First-principles data

With GLLB-SC, we obtain for SnSi5 (C222) a computed Eg (direct) of 0.779 eV.

With HSE06 hybrid DFT, we obtain for monoclinic GaSbO4 (gallium antimonate) (C2/m, No. 12) a computed Eg (direct) of 3.334 eV.

With PBE0@PBE, we obtain for a 2D slab of B2NSb (under an in-plane biaxial strain of +0.75%) a computed Eg (direct) of 1.595 eV.

With rev-vdW-DF2, we obtain for trigonal SiBi4Te7 (P-3m1, No. 164) (2 GPa) a computed Eg (direct) of 0.290 eV.

With r2SCAN meta-GGA, we obtain for PbTiGe2O7 (C2) a computed Eg (direct) of 2.684 eV.

Calculations on C10H8N6 (P21) (at 1 GPa) with HLE16 yield a computed Eg (direct) of 3.904 eV.

With SOGGA, we obtain for orthorhombic B3N2P (Fmm2, No. 42) (remark: doubtful: the gap is so narrow that the bands may be crossed or inverted) a computed Eg (direct) of 0.386 eV.

With evGW0@r²SCAN, we obtain for triclinic Cs2NaLi2Br5 (P1, No. 1) (uniaxial strain ε = -3% along [100]) a computed Eg (direct) of 7.165 eV.

Calculations on triclinic Cu4ZnCdSi2S4Se4 (P1, No. 1) (uniaxial strain ε = +1% along [010]) with HSE06 hybrid DFT yield a computed Eg (direct) of 1.984 eV.

Calculations on monoclinic K2PbSnGeTe4 (Cm, No. 8) with DFT-LDA yield a computed Eg (direct) of 0.966 eV.

Calculations on tetragonal ScPb2TaO6 (P4/mbm, No. 127) (-3% strain along [100], no Poisson relaxation) with HSE06 hybrid DFT yield a computed Eg (direct) of 2.820 eV, an E_strain of 12.32 meV/atom and a uniaxial stress (tension positive) of -9.638 GPa.

With PBE0, we obtain for tetragonal In5P4Sb (I-4m2, No. 119) (uniaxial strain ε = +1.5% along [001]) a computed Eg (direct) of 1.220 eV.

Calculations on trigonal K2NaTa3O9 (P-3m1, No. 164) (ε_biax = -1.6% in the (0001) plane) with HSE06 hybrid DFT yield a computed Eg (direct) of 3.840 eV, an E_strain of 7.889 meV/atom and a half-trace of the in-plane stress tensor (compression negative) of -6.195 GPa.

With HISS, we obtain for C16H16N2S4 (P-1) a computed Eg (direct) of 3.354 eV.

Calculations on monoclinic Sc2As2Se3Te3 (Pm, No. 6) (4 GPa) with HSE06 hybrid DFT yield a computed Eg (direct) of 0.578 eV.

Calculations on trigonal Li2Ti7Nb6O30 (P3, No. 143) (uniaxial strain ε = -4.5% along [1-100]) with HSE06 hybrid DFT yield a computed Eg (direct) of 4.046 eV, an E_strain of 12.53 meV/atom and a uniaxial stress (tension positive) of -7.905 GPa.

Calculations on monoclinic Sb8Se5STe6 (Cm, No. 8) (+3% strain along [100], no Poisson relaxation) with HSE06+D3(BJ) yield a computed Eg (direct) of 0.760 eV.

With HSE06 hybrid DFT, we obtain for pyrite-type zinc dioxide (uniaxial strain ε = -1.5% along [111]) a computed Eg (direct) of 4.600 eV, an E_strain of 1.439 meV/atom and a uniaxial stress (tension positive) of -2.805 GPa.

With PBE0, we obtain for Cs2RbKCd4Sb4 (C2/m) a computed Eg (direct) of 1.308 eV.

Calculations on monoclinic Ag2SbInTe4 (C2, No. 5) (lattice parameters set to Ag2SbGaTe4 values) with r²SCAN0 yield a computed Eg (direct) of 2.055 eV.

Calculations on Ba2HfOS3 (Immm) with HSEsol yield a computed Eg (direct) of 2.518 eV.

With MS2, we obtain for trigonal KInMo2O8 (P-3m1, No. 164) (lattice parameters set to RbInMo2O8 values) a computed Eg (direct) of 4.502 eV.

Calculations on orthorhombic CaH2F4 (Fddd, No. 70) with DD-RSH-CAM yield a computed Eg (direct) of 14.41 eV.

Calculations on tetragonal MgHgGe2P4 (I-4, No. 82) (uniaxial strain ε = +1.2% along [001]) with r2SCAN meta-GGA yield a computed Eg (direct) of 1.372 eV.